BaAg2SiSe2S2 (space group C2) was studied in r2SCAN meta-GGA, where its band gap Eg neglecting spin-orbit coupling (r2SCAN) equals 1.04 eV.
Within r2SCAN meta-GGA, C11H11F5O3S (space group P-1) is found to have a band gap Eg neglecting spin-orbit coupling (r2SCAN) of 2.59 eV.
Pb3Bi2Se6 (space group R-3m) was studied in r2SCAN meta-GGA, where its band gap Eg neglecting spin-orbit coupling (r2SCAN) equals 0.73 eV.
Within r2SCAN meta-GGA, Rb5NbS4Cl2 (space group Amm2) is found to have a band gap Eg neglecting spin-orbit coupling (r2SCAN) of 2.85 eV.
Within r2SCAN meta-GGA, NaBrO2·3H2O (space group P-1) is found to have a band gap Eg neglecting spin-orbit coupling (r2SCAN) of 2.63 eV.
LaAgSnTe3 (space group P2_1/m) was studied in r2SCAN meta-GGA, where its band gap Eg neglecting spin-orbit coupling (r2SCAN) equals 0.98 eV.
La2YScSe6 (space group P2_1/c) was studied in r2SCAN meta-GGA, where its band gap Eg neglecting spin-orbit coupling (r2SCAN) equals 1.88 eV.
RbTl2PaCl8 (space group P2/m) was studied in r2SCAN meta-GGA, where its band gap Eg neglecting spin-orbit coupling (r2SCAN) equals 1.36 eV.
Y2GeCl2 (space group P-3m1) was studied in r2SCAN meta-GGA, where its band gap Eg neglecting spin-orbit coupling (r2SCAN) equals 0.26 eV.
BaHf(PO4)2 (space group C2/m) was studied in r2SCAN meta-GGA, where its band gap Eg neglecting spin-orbit coupling (r2SCAN) equals 5.62 eV.
Within r2SCAN meta-GGA, LaAgW2O8 (silver lanthanum tungstate) (space group P-1) is found to have a band gap Eg neglecting spin-orbit coupling (r2SCAN) of 2.08 eV.
Within r2SCAN meta-GGA, Ag2AuInBr6 (space group R3) is found to have a band gap Eg neglecting spin-orbit coupling (r2SCAN) of 1.36 eV.